{"formula": "Ga₆PtRuBa₂", "sg": "R3̄m, rhombohedral", "xc": "r2SCAN", "real permittivity ε′ at 633 nm": 2.2, "ε_2 at 633 nm": 17}
{"formula": "AuSiTe", "sg": "Pnma, orthorhombic", "xc": "r2SCAN+rVV10", "real permittivity ε′ at 633 nm": 4.1, "ε_2 at 633 nm": 11}